Calculated properties

Calculations on the reaction in water of the OH⁻ anion with the silicon nitride model compound Si(OH)3-NHSi(OH)3 to break the Si–N bond (with 3 extra explicit water molecules and 1 M etchant, via an associative route) with r2SCAN-D4/SMD//B3LYP-D4 (remark: this method missed its lab check) yield a ΔG of the product complex vs. separated reactants (25 °C) of -73.2 kJ/mol.
Calculations on the reaction of HF with Ge(OGeH3)(OH)2–OGeH3 (model compound for GeO2) that cleaves the Ge–O linkage in aqueous solution (with 3 extra explicit water molecules and 1 M etchant, via an associative route) with r2SCAN-D4/SMD//B3LYP-D4 (remark: this method missed its lab check) yield a ΔG of the product complex vs. separated reactants (25 °C) of 9.2 kJ/mol.
Calculations on Si–O bond cleavage in SiF3-OSiH3 (SiO2 cluster model) by HF2⁻ and NH4⁺ in aqueous solution (reactants plus 3 explicit H2O, preformed etchant complex conc. 1 M, associative mechanism) with r2SCAN-D4/SMD//B3LYP-D4 (remark: this method missed its lab check) yield a ΔG of the product complex vs. separated reactants (25 °C) of -40.9 kJ/mol.
Calculations on the reaction in water in which HO2⁻ retains its O–O bond while cleaving the Sn–O bond of a Sn(OH)3-OSn(OH)3 cluster used to model SnO2 (3 additional explicit water molecules, 1 M etchant, pathway in which the metal first binds the incoming group) with r2SCAN-D4/SMD//B3LYP-D4 (remark: this method missed its lab check; includes the metal's uptake of water; the metal may hold too few waters; forms with a further bridge, which can be much lower, were left out) yield a ΔG of the product complex vs. separated reactants (25 °C) of -105.6 kJ/mol.
Calculations on the Si–F bond-breaking reaction of Si(OH)2F-F with water in the aqueous phase (neat H₂O, associative path, 3 added explicit H₂O) with DLPNO-CCSD(T)/CBS//B3LYP-D4 plus ωB97M-V/SMD solvation (remark: this method missed its lab check) yield a ΔG of the product complex vs. separated reactants (25 °C) of 25.9 kJ/mol.
With PBE0-D3(BJ)/SMD//B3LYP-D4, we obtain for the aqueous reaction Hf(OH)3-OSi(OH)3 + F⁻ (Hf–O cleavage, Hf silicate cluster model) (3 additional explicit water molecules, 1 M etchant, pathway in which the metal first binds the incoming group) (remark: this method missed its lab check; includes the metal's uptake of water; the metal may hold too few waters; forms with a further bridge, which can be much lower, were left out) a ΔG of the product complex vs. separated reactants (25 °C) of -37.0 kJ/mol.
Calculations on the breaking of the silicon-silicon bond in Si(OH)3-SiH3 (a molecular model of silicon) by the OH⁻ ion in water (1 further explicit water, etchant at 1 mol/L, associative path) with ωB97M-V/C-PCM//B3LYP-D4 (remark: this method missed its lab check; with so few waters the separated reactants lie too high, so the etchant seems too reactive) yield a ΔG of the product complex vs. separated reactants (25 °C) of -146.8 kJ/mol.
With ωB97M-V/SMD//B3LYP-D4, we obtain for Si-Si scission by H2O(l) (Si model cluster: SiH2(OH)-Si(OH)3) (neat H₂O, associative path, 3 added explicit H₂O) (remark: this method missed its lab check) a ΔG of the product complex vs. separated reactants (25 °C) of -112.8 kJ/mol.
Calculations on the aqueous cleavage of the Si-N bond of Si(OH)3-N(SiH3)2 (a cluster model of silicon nitride) by F⁻ with NH4⁺ (3 further explicit waters, etchant at 1 mol/L, its parts already together, associative path) with ωB97M-V/SMD//B3LYP-D4 (remark: this method missed its lab check) yield a ΔG of the product complex vs. separated reactants (25 °C) of 2.5 kJ/mol.
With ωB97M-V/SMD//B3LYP-D4, we obtain for the H3PO4-promoted aqueous-phase hydrolysis of the Si-N linkage in the Si(NH2)3-NHSi(CH3)3 cluster representing SiCN (with 3 extra explicit water molecules and 1 M etchant, via an associative route) (remark: this method missed its lab check) a ΔG of the product complex vs. separated reactants (25 °C) of -118.3 kJ/mol.
With LC-ωPBE-D3(BJ)/SMD//B3LYP-D4, we obtain for cleavage of the Si–C bond in SiF3-CH3, a molecular model of low-k organosilicate glass, by the NH2O⁻ ion in water (with 3 extra explicit water molecules and 1 M etchant, via an associative route) (remark: this method missed its lab check) a ΔG of the product complex vs. separated reactants (25 °C) of -140.3 kJ/mol.
Calculations on the aqueous cleavage of the Si-N bond of Si(NH2)3-NHBH2 (a cluster model of SiBN) by water (3 further explicit waters, in pure water, associative path) with DLPNO-CCSD(T)/CBS//B3LYP-D4 plus ωB97M-V/SMD solvation (remark: this method missed its lab check) yield a ΔG of the product complex vs. separated reactants (25 °C) of -61.6 kJ/mol.
With ωB97M-V/SMD//B3LYP-D4, we obtain for the aqueous cleavage of the B-N bond of B(OH)2-NHSiH3 (a cluster model of SiBN) by OH⁻ (3 further explicit waters, etchant at 1 mol/L, associative path) (remark: this method missed its lab check) a ΔG of the product complex vs. separated reactants (25 °C) of -19.2 kJ/mol.
Calculations on the breaking of the Si-N bond of the SiN_x model cluster Si(NH2)(OH)2-N(SiH3)2 by the HF/H3O⁺ pair in water (reactants plus 3 explicit H2O, preformed etchant complex conc. 1 M, associative mechanism) with ωB97M-V/C-PCM//B3LYP-D4 (remark: this method missed its lab check) yield a ΔG of the product complex vs. separated reactants (25 °C) of -90.3 kJ/mol.
With LC-ωPBE-D3(BJ)/SMD//B3LYP-D4, we obtain for Si–O bond cleavage in Si(OH)3-OSiH3 (a cluster model of SiO2) by HF2⁻ in aqueous solution (with 2 extra explicit water molecules and 1 M etchant, via an associative route) (remark: this method missed its lab check) a ΔG of the product complex vs. separated reactants (25 °C) of 11.1 kJ/mol.
Calculations on the aqueous Si–O cleavage reaction between NH2OH (reacting at its O site) and Si(OH)2F-OSiH3 (a molecular model of SiO2) (with 3 extra explicit water molecules and 1 M etchant, via an associative route) with r2SCAN-D4/SMD//B3LYP-D4 (remark: this method missed its lab check) yield a ΔG of the product complex vs. separated reactants (25 °C) of 15.8 kJ/mol.